DFT results

Formula, Symmetry, System, Functional, "d_min(Ge–Ga), q = +1 [Å]", "Ge off-site displacement, q = +1 [Å]", "d_min(Ge–Ga), q = 0 [Å]", "Ge off-site displacement, q = 0 [Å]"
Ga3AlP4, P-43m, "Ge_P defect, atomically ordered alloy", HSE06 hybrid DFT, 2.43, 0.08, 2.40, 0.10